Tl₂CdInTe₅ (No. 44) / r2SCAN+rVV10, from the optical spectrum / plasma frequency of the Drude term: 3.99 eV
Li₃Pd₂ (No. 166) / DFT (r2SCAN) / phonon contribution to the resistivity at T = 300 K along the best-conducting axis: 6.57 μΩ-cm / resistivity anisotropy ρ_max/ρ_min: 1.74 / ρph(77 K) from Ziman's formula with r2SCAN: 1.60 μΩ-cm / phonon-limited temperature coefficient of resistivity α (r2SCAN, 300 K): 0.373 % per K / electron transport lifetime τtr at 300 K (Drude model, r2SCAN): 22.7 fs / intraband plasma energy at the r2SCAN level: 4.84 eV
Ca₆BiAsN₂ (No. 225) / hybrid DFT (HSE06) / computed electronic band gap: 1.28 eV
LiLuTi₂O₆ (No. 146) / hybrid DFT (HSE06) / cell volume per atom: 11.4 Å³/atom
NbOBrCl (No. 5) / r2SCAN+rVV10 / cell volume per atom: 21.8 Å³/atom
Na₂PtH₂ (No. 71) / DFT (r2SCAN) / E_f: -0.38 eV/atom
olivine-type BeAl₂O₄, temperature: 300, bands: hse06, carriers: holes, doping: 19 / perturbation theory (r2SCAN) / clamped-ion permittivity ε∞ used for AMSET transport calculations: 3.0
Rh2Sb (Pnma), element: Sb / r2SCAN, calibrated / ¹²¹Sb isomer shift: 2.79 mm/s
NaCuZrSe3 (Pnma) / an independent-particle absorption spectrum (r2SCAN, shifted to HSE06's gap) / E(α = 1 μm⁻¹): 1.18 eV / high-frequency dielectric constant ε∞ in the independent-particle approximation: 8.01 / static birefringence Δn (IPA): 0.369 / long-wavelength refractive index (IPA): 2.83 / spread of the absorption onset energy E_onset between polarisations: 0.61 eV / computed energy of the absorption threshold above the fundamental gap: 0.15 eV
Mo₂Sb₃O₉(BO₃) (No. 1) / DFT (r2SCAN) / computed electronic band gap: 2.37 eV
Ac₂O₂Te (No. 139) / DFT (r2SCAN) / ε∞ (r2SCAN): 5.64
KAl(SO₄)₂ (No. 147) / hybrid DFT (HSE06) / computed direct gap Eg^dir: 8.26 eV
LiScF4 (I41/a), temperature: 300 / Boltzmann equation in PET-MAD (on a structure that the potential relaxed and DFT didn't) / average lattice thermal conductivity at 300 K from the Boltzmann transport equation with a machine-learned potential: 5.30 W/m-K / largest principal value of the lattice thermal conductivity tensor at 300 K (machine learning interatomic potential, phonon BTE): 5.40 W/m-K / min. principal κL (300 K, BTE, MLIP): 5.20 W/m-K / ratio of largest to smallest principal lattice thermal conductivity at 300 K from the phonon Boltzmann equation with a machine-learnt potential: 1.03 / average isotopically pure lattice thermal conductivity at 300 K (BTE, machine-learning potential): 5.40 W/m-K / MLIP-predicted mean relative line width of the phonon modes at 300 K from the Peierls-Boltzmann equation: 3.2 %
LaYPd₂Si₆ (No. 99) / DFT (r2SCAN) / E_f: -0.67 eV/atom
Pb2ZrTiO6 (I4mm) / hybrid DFT (HSE06) / computed direct gap Eg^dir: 3.95 eV / theoretical density: 7.93 g/cm³ / energy relative to competing phases: 41 meV per atom
Sr₂Pd₂I (No. 166) / the learned potential PET-MAD, at its own relaxed structure and not DFT's / volume after relaxation with a machine learning potential: 30.99 Å³/atom / E_f (MLIP energies, MLIP-relaxed geometries): -0.957 eV/atom / MLIP energy above competing phases (MLIP-relaxed structures): 127 meV per atom